Simulation summary

Ga3NP2 (I-4m2) by DFT-r2SCAN -> unit-cell edge length a 3.651 Å, c lattice constant 15.26 Å